{"formula": "AlSr4Si3", "sg": "Pmm2", "xc": "DFT-r2SCAN", "minimum Si–Si interatomic distance [Å]": 2.52, "Al–Si nearest-neighbor distance [Å]": 2.55, "Sr–Si nearest-neighbor distance [Å]": 3.30, "Sr–Al nearest-neighbor distance [Å]": 3.34}
{"formula": "AuAg2Te3", "sg": "Immm", "xc": "DFT-r2SCAN", "Au–Te nearest-neighbor distance [Å]": 2.84, "Ag–Te nearest-neighbor distance [Å]": 2.90}
{"formula": "Sn2Pd9Te", "sg": "P4/mmm", "xc": "DFT-r2SCAN", "minimum Pd–Pd interatomic distance [Å]": 2.81, "Pd–Sn nearest-neighbor distance [Å]": 2.82, "Pd–Te nearest-neighbor distance [Å]": 2.85}
{"formula": "C16H10ClN3O2Zn", "sg": "P21/m", "xc": "r²SCAN+rVV10", "C–H nearest-neighbor distance [Å]": 1.08, "C–O nearest-neighbor distance [Å]": 1.26, "C–N nearest-neighbor distance [Å]": 1.34, "minimum C–C interatomic distance [Å]": 1.38, "Zn–N nearest-neighbor distance [Å]": 2.09, "Zn–Cl nearest-neighbor distance [Å]": 2.25}
{"formula": "MgCu2-type Al2Sr", "xc": "DFT-r2SCAN", "minimum Al–Al interatomic distance [Å]": 2.92, "Sr–Al nearest-neighbor distance [Å]": 3.43}
{"formula": "In2Ba4P", "sg": "I4/mmm", "xc": "DFT-r2SCAN", "Ba–P nearest-neighbor distance [Å]": 3.38, "Ba–In nearest-neighbor distance [Å]": 3.61}
{"formula": "Sr2Ba", "sg": "Pnma", "xc": "DFT-r2SCAN", "minimum Sr–Sr interatomic distance [Å]": 4.17, "Ba–Sr nearest-neighbor distance [Å]": 4.39}
{"formula": "Ga2Zn2AgCa", "sg": "P-3m1", "xc": "DFT-r2SCAN", "Zn–Ga nearest-neighbor distance [Å]": 2.50, "Ag–Zn nearest-neighbor distance [Å]": 2.83, "Ca–Ga nearest-neighbor distance [Å]": 3.17}
{"formula": "Cs2LiTiCl6", "sg": "Immm", "xc": "r²SCAN+U+rVV10", "Ti–Cl nearest-neighbor distance [Å]": 2.44, "Li–Cl nearest-neighbor distance [Å]": 2.59, "Cs–Cl nearest-neighbor distance [Å]": 3.56}
{"formula": "CuNi14Si", "sg": "Amm2", "xc": "DFT-r2SCAN", "minimum Ni–Ni interatomic distance [Å]": 2.44, "Ni–Si nearest-neighbor distance [Å]": 2.44, "Ni–Cu nearest-neighbor distance [Å]": 2.45}
{"formula": "CuNb4S8", "sg": "P63/mmc", "xc": "DFT-r2SCAN", "Nb–S nearest-neighbor distance [Å]": 2.45, "Cu–S nearest-neighbor distance [Å]": 2.47}
{"formula": "VCr2AlO6", "sg": "R3", "xc": "r²SCAN+U", "Al–O nearest-neighbor distance [Å]": 1.86, "Cr–O nearest-neighbor distance [Å]": 1.96, "V–O nearest-neighbor distance [Å]": 1.97}